rev-vdW-DF2 run on Bi1 Fe1 Sb1 Te4 [R3m, no. 160] finished: density of states within about 0.2 eV of the Fermi energy = 0.769 states/eV per atom, spin polarization near the Fermi level = -54.38 %, largest local magnetic moment (spin contribution) = 3.041 Bohr magnetons
r²SCAN+rVV10 run on Mo1 Re1 S4 [Cm, no. 8] finished: density of states within about 0.2 eV of the Fermi energy = 0.424 states/eV per atom
LDA run on S2 Se2 Sn1 Ta1 [P2/m, no. 10] finished: density of states within about 0.2 eV of the Fermi energy = 0.396 states/eV per atom
PBEsol run on Nb1 Ta1 [Cmmm, no. 65], (100) face, 9.8 Å thick film finished: density of states within about 0.2 eV of the Fermi energy = 0.902 states/eV per atom
RPBE run on Ir1 Ru2, slab model of the (0001) surface, slab thickness ca. 13 Å, Miller indices {111} in the underlying cubic lattice, Co substitution at the outermost Ru positions finished: density of states within about 0.2 eV of the Fermi energy = 1.261 states/eV per atom, spin polarization near the Fermi level = -34.68 %, largest local magnetic moment (spin contribution) = 1.804 Bohr magnetons
PBE run on Ge1 Mn3 [P6₃/mmc, no. 194], (0001) face, 4.2 Å thick film finished: density of states within about 0.2 eV of the Fermi energy = 1.203 states/eV per atom, spin polarization near the Fermi level = -4.25 %, largest local magnetic moment (spin contribution) = 2.321 Bohr magnetons
r2SCAN run on epsilon-Ti₂N, (001) face, 7.5 Å thick film finished: density of states within about 0.2 eV of the Fermi energy = 0.831 states/eV per atom
r2SCAN run on rutile VO2 [P42/mnm], (100) surface, 6.8 Å film finished: density of states within about 0.2 eV of the Fermi energy = 0.347 states/eV per atom, spin polarization near the Fermi level = 100 %, largest local magnetic moment (spin contribution) = 1.222 Bohr magnetons
WC run on Mo3 Sn1 [P6₃/mmc, no. 194], (0001) face, 9.3 Å thick film finished: density of states within about 0.2 eV of the Fermi energy = 0.470 states/eV per atom
PBEsol run on Ge1 Si1 Ti2 [P6̄m2, no. 187], (010) face, 5.2 Å thick film finished: density of states within about 0.2 eV of the Fermi energy = 0.929 states/eV per atom
PBE run on Bi3 Ga2 In1 [I4̄m2, no. 119], (100) face, 7.0 Å thick film (remark: doubtful) finished: density of states within about 0.2 eV of the Fermi energy = 0.161 states/eV per atom
PBEsol run on Ir1 Ni1 Si2 Ti2 [Pmn2₁, no. 31], (100) face, 5.6 Å thick film finished: density of states within about 0.2 eV of the Fermi energy = 1.050 states/eV per atom
PBEsol run on Ge4 Nb1 Ti1 [F222, no. 22] finished: density of states within about 0.2 eV of the Fermi energy = 0.351 states/eV per atom
LDA run on Ag3 In1, slab model of the (111) surface, roughly 10 Å in thickness, outermost Ag sites occupied by Cd finished: density of states within about 0.2 eV of the Fermi energy = 0.266 states/eV per atom
optB88-vdW run on MgIr2Si [Fm-3m], (110) surface, 4.2 Å film finished: density of states within about 0.2 eV of the Fermi energy = 0.732 states/eV per atom
PBEsol run on In1 Sn1, slab model of the (010) surface, thickness ≈ 10 Å, indexed as {110} in the underlying cubic cell (remark: doubtful) finished: density of states within about 0.2 eV of the Fermi energy = 0.462 states/eV per atom
optB88-vdW run on Mo1 Te4 W1 [Pmn2₁, no. 31], 2D form, 1 monolayer finished: density of states within about 0.2 eV of the Fermi energy = 0.192 states/eV per atom
PBEsol run on As1 Ga1 Mo1 [I4mm, no. 107], (100) face, 8.2 Å thick film finished: density of states within about 0.2 eV of the Fermi energy = 0.628 states/eV per atom
LDA run on Si1 Ti1 [Cmmm, no. 65], (100) face, 10.8 Å thick film (remark: doubtful) finished: density of states within about 0.2 eV of the Fermi energy = 0.647 states/eV per atom
PBE+D3(BJ) run on LiC6 [P6/mmm], (10-10) surface, 3.7 Å film finished: density of states within about 0.2 eV of the Fermi energy = 0.191 states/eV per atom
PBEsol run on Co1 Fe2 [Fmmm, no. 69] finished: density of states within about 0.2 eV of the Fermi energy = 0.777 states/eV per atom, mean carrier speed at the Fermi energy = 3.589 10⁵ m/s, spin polarization near the Fermi level = -25.84 %, largest local magnetic moment (spin contribution) = 2.462 Bohr magnetons
PBE run on Nb1 Si6 Ta2 [C222, no. 21], (001) face, 19.8 Å thick film finished: density of states within about 0.2 eV of the Fermi energy = 0.587 states/eV per atom
r2SCAN run on Co1 Cu2 [Fm3̄m, no. 225], (311) face, 6.6 Å thick film finished: density of states within about 0.2 eV of the Fermi energy = 0.549 states/eV per atom, spin polarization near the Fermi level = -47.53 %, largest local magnetic moment (spin contribution) = 1.918 Bohr magnetons
optB86b-vdW run on Se1 Ti1 [Pnma, no. 62] finished: density of states within about 0.2 eV of the Fermi energy = 0.585 states/eV per atom
PBEsol run on Ga1 Mg1 Ru1 Zr1 [F4̄3m, no. 216] finished: density of states within about 0.2 eV of the Fermi energy = 0.610 states/eV per atom, mean carrier speed at the Fermi energy = 4.433 10⁵ m/s, isotropic shear modulus μ (Hill approximation) = 41.33 GPa, Young's modulus E in the Hill approximation = 112.2 GPa, c11 = 156.7 GPa, c12 = 119.0 GPa
rev-vdW-DF2 run on Nb1 S6 Sn1 V1 [Cm, no. 8], 2D form, layer count 2 finished: density of states within about 0.2 eV of the Fermi energy = 0.443 states/eV per atom, spin polarization near the Fermi level = 15.64 %, largest local magnetic moment (spin contribution) = 0.786 Bohr magnetons
PBEsol run on Ta2 W3 [Fmmm, no. 69], (010) face, 9.1 Å thick film finished: density of states within about 0.2 eV of the Fermi energy = 0.707 states/eV per atom
PBEsol run on rock salt HfN [Fm3̄m, no. 225] finished: density of states within about 0.2 eV of the Fermi energy = 0.299 states/eV per atom, mean carrier speed at the Fermi energy = 11.08 10⁵ m/s
PBEsol run on Be1 Hg2 Zn1 [P2₁, no. 4] finished: density of states within about 0.2 eV of the Fermi energy = 0.276 states/eV per atom
PBEsol run on Co1 Mn2 [Fmmm, no. 69], (001) face, 18.0 Å thick film finished: density of states within about 0.2 eV of the Fermi energy = 1.875 states/eV per atom, spin polarization near the Fermi level = 17.50 %, largest local magnetic moment (spin contribution) = 1.935 Bohr magnetons
PBE run on Ni1 Si2 [Fm3̄m, no. 225] finished: density of states within about 0.2 eV of the Fermi energy = 0.298 states/eV per atom, mean carrier speed at the Fermi energy = 6.909 10⁵ m/s
PBE run on Ta1 W1 [Cmmm, no. 65], (010) face, 9.2 Å thick film finished: density of states within about 0.2 eV of the Fermi energy = 0.822 states/eV per atom